Calculated properties

Calculations on K$_{2}$Mg$_{2}$Si$_{2}$O$_{7}$ in P$\bar{3}$1m (for T = 600 K) with r2SCAN yield a cubic anharmonic force as a percentage of the harmonic force at classical thermal displacements of 20, a percentage contribution of four-phonon processes to the scattering of heat-carrying phonons of 14 and a Wigner coherence term as a percentage of total κ$_{L}$ of 18.
With r2SCAN, we obtain for X1-lutetium oxyorthosilicate (for T = 600 K) a cubic anharmonic force as a percentage of the harmonic force at classical thermal displacements of 19, a percentage contribution of four-phonon processes to the scattering of heat-carrying phonons of 13 and a Wigner coherence term as a percentage of total κ$_{L}$ of 27.
With r2SCAN, we obtain for HfTiSnO$_{6}$ in P4$_{2}$nm (for T = 300 K) a cubic anharmonic force as a percentage of the harmonic force at classical thermal displacements of 14, a percentage contribution of four-phonon processes to the scattering of heat-carrying phonons of 7 and a Wigner coherence term as a percentage of total κ$_{L}$ of 6.
With r2SCAN, we obtain for paraelectric tin hypothiodiphosphate (for T = 300 K) a cubic anharmonic force as a percentage of the harmonic force at classical thermal displacements of 17, a percentage contribution of four-phonon processes to the scattering of heat-carrying phonons of 24 and a Wigner coherence term as a percentage of total κ$_{L}$ of 38.
With r²SCAN+U, we obtain for NiPdGaF$_{6}$ in C2/c (for T = 600 K) a cubic anharmonic force as a percentage of the harmonic force at classical thermal displacements of 29, a percentage contribution of four-phonon processes to the scattering of heat-carrying phonons of 22 and a Wigner coherence term as a percentage of total κ$_{L}$ of 29.
With r2SCAN, we obtain for Cu2Ga2TeSe3 in C2 (at 300 K) a cubic anharmonic force as a percentage of the harmonic force at classical thermal displacements of 21, a percentage contribution of four-phonon processes to the scattering of heat-carrying phonons of 13 and a Wigner coherence term as a percentage of total κ$_{L}$ of 2.
Calculations on β-copper(II) orthovanadate (for T = 600 K) with r2SCAN yield a cubic anharmonic force as a percentage of the harmonic force at classical thermal displacements of 23, a percentage contribution of four-phonon processes to the scattering of heat-carrying phonons of 17 and a Wigner coherence term as a percentage of total κ$_{L}$ of 24.
Calculations on Ba$_{2}$ScGaO$_{5}$ in Imma (for T = 300 K) with r2SCAN yield a cubic anharmonic force as a percentage of the harmonic force at classical thermal displacements of 17, a percentage contribution of four-phonon processes to the scattering of heat-carrying phonons of 12 and a Wigner coherence term as a percentage of total κ$_{L}$ of 15.